First-principles data

compound & symmetry & case & functional & vertical relaxation of surface tellurium (negative towards the centre of the slab) [Å] \\
\hline
(1 0 1)-oriented Ga$_{4}$GeSb$_{2}$Te surface & I$\bar{4}$2m & outermost layer a half layer of Te, subsurface Ga & r2SCAN+rVV10 & -0.01 \\